1. Zn2In3Ga9 (space group Immm): r²SCAN 400–700 nm absorption cross section per volume of a sphere in water in the small-particle limit 3.7 μm²/μm³, 700–1350 nm absorption cross section per volume of a sphere in water in the small-particle limit 1.2 μm²/μm³